DFT results

Formula; Space group; Functional; Remark; Result; lab value
orthorhombic zirconium diantimonide; Pnnm; r²SCAN; -; "elastic constant (C11) 155 GPa; elastic constant (C12) 50.3 GPa; elastic constant (C13) 53.7 GPa; elastic constant (C22) 156 GPa; elastic constant (C23) 57.6 GPa; elastic constant (C33) 142 GPa"; -
Pb3(SeO3)2Cl2; C2/c; r²SCAN; -; "elastic constant (C11) 77.7 GPa; elastic constant (C12) 31.9 GPa; elastic constant (C13) 17.9 GPa; elastic constant (C22) 64.2 GPa; elastic constant (C23) 11.5 GPa; elastic constant (C33) 46.5 GPa"; -
monoclinic ordered Y3CTe0.5S1.5; C2/m; r²SCAN; -; elastic constant (C46) -8.3 GPa; -
cubic Cr4RuPt; F-43m; r²SCAN; -; "elastic constant (C11) 438 GPa; elastic constant (C12) 204 GPa; elastic constant (C44) 151 GPa"; -
orthorhombic Ba2MgSbAs; Cmc21; r²SCAN+rVV10; -; "elastic constant (C11) 76.0 GPa; elastic constant (C12) 24.1 GPa; elastic constant (C13) 22.6 GPa; elastic constant (C22) 55.5 GPa; elastic constant (C23) 27.3 GPa; elastic constant (C33) 37.5 GPa"; -
monoclinic AuTeSe4; C2/m; r²SCAN+rVV10; elastically unstable; "elastic constant (C44) 28.3 GPa; elastic constant (C55) 19.8 GPa; elastic constant (C66) 1.8 GPa; elastic constant (C15) -3.5 GPa; elastic constant (C25) 17.2 GPa; elastic constant (C35) 20.1 GPa"; -
Na2FeO4; Cmcm; r²SCAN+U; -; "elastic constant (C44) 19.3 GPa; elastic constant (C55) 26.1 GPa; elastic constant (C66) 8.0 GPa"; -
tetragonal strontium copper borate; I-42m; r²SCAN; -; "elastic constant (C11) 242 GPa; elastic constant (C12) 83.5 GPa; elastic constant (C13) 38.2 GPa; elastic constant (C33) 65.9 GPa; elastic constant (C44) 7.4 GPa; elastic constant (C66) 94.5 GPa"; C11 = 258 GPa (tetragonal, low temperature)
orthorhombic K2Cu5Te5; Cmcm; r²SCAN+rVV10; -; "elastic constant (C44) 9.6 GPa; elastic constant (C55) 9.8 GPa; elastic constant (C66) 14.8 GPa"; -
Magnéli phase Ti9O17; -; r²SCAN+U; -; "elastic constant (C11) 317 GPa; elastic constant (C12) 143 GPa; elastic constant (C13) 153 GPa; elastic constant (C22) 363 GPa; elastic constant (C23) 123 GPa; elastic constant (C33) 344 GPa"; -
orthorhombic Ba3AlF9; Pnma; r²SCAN; -; "elastic constant (C11) 87.3 GPa; elastic constant (C12) 40.2 GPa; elastic constant (C13) 38.9 GPa; elastic constant (C22) 81.1 GPa; elastic constant (C23) 36.2 GPa; elastic constant (C33) 95.4 GPa"; -
tetragonal La2MgGe; P4/mmm; r²SCAN; -; "elastic constant (C11) 90.5 GPa; elastic constant (C12) 37.1 GPa; elastic constant (C13) 29.9 GPa; elastic constant (C33) 68.2 GPa; elastic constant (C44) 18.0 GPa; elastic constant (C66) 34.6 GPa"; -
monoclinic Ti9In3O2; C2; r²SCAN; elastically unstable; elastic constant (C46) -31.7 GPa; -
La5Au2N2; Ima2; r²SCAN+rVV10; -; "elastic constant (C11) 93.4 GPa; elastic constant (C12) 64.3 GPa; elastic constant (C13) 56.6 GPa; elastic constant (C22) 99.7 GPa; elastic constant (C23) 53.7 GPa; elastic constant (C33) 96.8 GPa"; -
hexagonal ScZn2; P63/mmc; r²SCAN; -; "elastic constant (C11) 173 GPa; elastic constant (C12) 56.1 GPa; elastic constant (C13) 49.3 GPa; elastic constant (C33) 171 GPa; elastic constant (C44) 58.3 GPa"; -
triclinic CaMoON2; P1; r²SCAN; -; "elastic constant (C11) 282 GPa; elastic constant (C12) 105 GPa; elastic constant (C13) 74.9 GPa; elastic constant (C22) 250 GPa; elastic constant (C23) 65.3 GPa; elastic constant (C33) 204 GPa"; -
monoclinic TaIrSe4; Cm; r²SCAN+rVV10; -; "elastic constant (C11) 39.5 GPa; elastic constant (C12) 18.5 GPa; elastic constant (C13) 21.7 GPa; elastic constant (C22) 162 GPa; elastic constant (C23) 40.1 GPa; elastic constant (C33) 148 GPa"; -
rhombohedral Nb7Rh; R-3m; r²SCAN; -; "elastic constant (C11) 270 GPa; elastic constant (C12) 141 GPa; elastic constant (C13) 154 GPa; elastic constant (C33) 269 GPa; elastic constant (C44) 71.2 GPa; elastic constant (C14) 13.6 GPa"; -
BiTeCl; P63mc; r²SCAN+rVV10; -; "elastic constant (C11) 54.6 GPa; elastic constant (C12) 19.2 GPa; elastic constant (C13) 14.2 GPa; elastic constant (C33) 24.9 GPa; elastic constant (C44) 10.3 GPa"; -
monoclinic K3BP2; C2/c; r²SCAN+rVV10; -; elastic constant (C46) 3.6 GPa; -
La5Co2In; Immm; r²SCAN; elastically unstable; "elastic constant (C11) 58.2 GPa; elastic constant (C12) 25.3 GPa; elastic constant (C13) 36.4 GPa; elastic constant (C22) 78.5 GPa; elastic constant (C23) 41.3 GPa; elastic constant (C33) 39.5 GPa"; -
monoclinic Mo9O26; P2/c; r²SCAN+U; -; "elastic constant (C44) 40.9 GPa; elastic constant (C55) 59.1 GPa; elastic constant (C66) 45.0 GPa; elastic constant (C15) -5.3 GPa; elastic constant (C25) 0.8 GPa; elastic constant (C35) 12.9 GPa"; -
trigonal Hf6ON; P-31c; r²SCAN; -; "elastic constant (C11) 260 GPa; elastic constant (C12) 113 GPa; elastic constant (C13) 102 GPa; elastic constant (C33) 281 GPa; elastic constant (C44) 95.4 GPa; elastic constant (C15) -3.2 GPa"; -
Ti2IrGa; Cmmm; r²SCAN; -; "elastic constant (C11) 272 GPa; elastic constant (C12) 151 GPa; elastic constant (C13) 95.7 GPa; elastic constant (C22) 264 GPa; elastic constant (C23) 137 GPa; elastic constant (C33) 319 GPa"; -